formula  space group  system  method  remark  phononic part of the thermal conductivity [W/(m·K)]  isotope-pure lattice thermal conductivity (LTC) [W/(m·K)]  lattice thermal conductivity at a grain size of 100 nm [W/(m·K)]  lattice thermal diffusivity (D_lat) [mm²/s]  CV [MJ/(m³ K)]  heat-capacity-weighted relative anharmonic linewidth (% of phonon frequency)
AgPtIrO6  P-31c  at 300 K  r²SCAN  metallic, and in good metals electrons carry most of the heat; the lattice part leaves out scattering by electrons, so may be too high  9.9  10  6.5  3.8  2.62  1.5
Mg3Al2Se6  R3  calculated at 300 K  r²SCAN+rVV10  -  4.4  4.5  2.5  3.1  1.44  1.2